DFT results

1. gas-phase formation of Mo(NH2)3Cl2 and HCl from Mo(NH2)2Cl3 and NH3 by protonolysis: ωB97X-D3(BJ) Mo-N distance (new bond, first product) 1.92 angstrom, MBO(Mo–N) for the new bond in the first product 1.20, partial atomic charge (Hirshfeld) on Mo in product 1 0.75 e, newly formed H–Cl bond distance in product 2 1.28 angstrom, H–Cl Mayer bond order in the second product (new bond) 0.99